First-principles data

crystal	symmetry	case	method	remark	result
potassium telluride K2Te3	Pnma, no. 62	-	HSE12s	-	calculated widest gap in the density of states around E_F 1.285 eV; calculated HOMO-LUMO gap 1.285 eV
Fe-Co-Pt compound Fe2Co3Pt3	Pmmm, no. 47	copper atom occupying an iron lattice site, on 1 of 8 sublattice sites	r2SCAN	-	spin polarization near the Fermi level -59.39 %; maximum local spin moment 3.300 μB
Cs2TeCl4I2	I4/m, no. 87	neutral antisite chlorine on the iodine sublattice, 36-atom supercell, elemental reference states	HSE06	doubtful: it includes the strain energy of another functional's geometry	defect formation enthalpy ΔH_f -0.61 eV
Co2GeSi	R3, no. 146	-	r2SCAN	-	cell length a 6.327 Å; c lattice constant 15.57 Å
Ta-W-Mo compound Ta3W4Mo2	P-3m1, no. 164	(10-10)-oriented surface, 7.8 Å thin film	WC	-	electron work function 4.15 eV
Co-Ni-Cu compound CoNiCu6	P3m1, no. 156	(11-20)-oriented surface, 3.7 Å thin film	r2SCAN	-	surface energy 1.97 J/m^2
strontium copper oxide SrCu2O3	Pmmn, no. 59	arsenic atom occupying an oxygen lattice site (6-fold site), on 1 of 24 sublattice sites	HSE06	doubtful: it includes the strain energy of another functional's geometry	energy of substitution 5.45 eV
MgRhPdZn	F-43m	-	PET-OMAD-S (machine-learned potential)	without LO-TO splitting	highest-frequency Γ mode without LO–TO splitting 304 1/cm
Sc4C2F3	-	two-dimensional (2D) nanosheet	r2SCAN+D3(BJ)-ATM	-	electron work function 3.68 eV
Sr5Mg4Zn	P4/mmm	(101) surface, 8.0 Å film	r2SCAN	doubtful: it includes the strain energy of another functional's geometry	surface energy 0.55 J/m^2
Ta-Ir compound TaIr3	R-3m, no. 166	niobium atom occupying a tantalum lattice site (site 1 of 2), on 1 of 12 sublattice sites	optB88-vdW	-	electronic density of states near the Fermi level (within about 0.4 eV) 0.412 states/eV per atom
Nb-Mo-Co compound Nb3MoCo8	P3m1, no. 156	-	SOGGA	-	electronic density of states near the Fermi level (within about 0.4 eV) 1.568 states/eV per atom; spin polarization near the Fermi level -12.42 %; maximum local spin moment 1.180 μB
Al4P2AsSb	P3m1, no. 156	-	MACE-MPA-0 (machine-learned potential)	-	formation enthalpy -0.43 eV/atom
Sn2S2SeTe	Pm, no. 6	-	r2SCAN+D3(BJ)	-	average volume per atom 26.2 A^3/atom
Zn3Al3AsP2S3	Cm	-	HSE06	doubtful: it includes the strain energy of another functional's geometry	enthalpy of mixing ΔH_mix from the R3m end members ZnAlAsS and ZnAlPS 0.599 meV atom⁻¹
zinc indium sulfide Zn2In2S5	R3m, no. 160	gallium atom occupying a zinc lattice site (site 1 of 2), on 1 of 8 sublattice sites	r2SCAN+D3(BJ)	-	energy of substitution 1.54 eV
YAlGeO5	Pbam, no. 55	bismuth atom occupying a germanium lattice site, on 1 of 4 sublattice sites	BEEF-vdW	doubtful: it includes the strain energy of another functional's geometry	energy of substitution 3.87 eV
iron nickel germanide Fe5Ni6Ge	Immm, no. 71	(001)-oriented surface, 15.7 Å thin film	PBEsol	-	electronic density of states near the Fermi level (within about 0.2 eV) 0.806 states/eV per atom; maximum local spin moment 2.975 μB
AlB2-type MgB2	P6/mmm, no. 191	ruthenium atom occupying a magnesium lattice site, on 1 of 18 sublattice sites	r2SCAN	-	energy of substitution -0.57 eV
L12 FePd3	Pm-3m	Ru substituting for Pd, 1 in 24	PBEsol	doubtful: the average over energy may be far from the value at the Fermi level itself, and can even change the other way	electronic density of states near the Fermi level (within about 0.4 eV) 1.042 states/eV per atom; spin polarization near the Fermi level -39.70 %
SrTeO4	P2/c	-	TPSS	-	effective mass of electrons 0.52 m_0
Yb-Au compound YbAu3	Pmmn, no. 59	(001)-oriented surface, 10.4 Å thin film	PBEsol	-	calculated energy gap 0.00 eV
Ag9In2Bi	P4/mmm	-	r2SCAN	-	electronic density of states near the Fermi level (within about 0.4 eV) 0.279 states/eV per atom
copper iridium sulfide CuIrS2	P2/m, no. 10	(100)-oriented surface, 5.9 Å thin film	PBEsol	-	E_vac − E_CBM 3.99 eV